{"compound": "perovskite CaTiO3 with 1 La for Ca and 1 Li for Ca in 8 formula units", "system": "lowest arrangement found, stress-free, space group Pm, pseudocubic axes a ≤ b ≤ c", "method": "PBEsol on r²SCAN+rVV10 geometries", "remark": "not checked against measurements", "a-axis Born effective charge averaged over the Li atoms [e]": 1.12, "site-averaged b-axis Born effective charge of lithium [e]": 1.28, "mean Li Born charge Z* parallel to the c axis [e]": 1.08, "a-axis Born effective charge averaged over the Ti atoms [e]": 6.80, "site-averaged b-axis Born effective charge of titanium [e]": 6.71, "mean Ti Born charge Z* parallel to the c axis [e]": 6.31}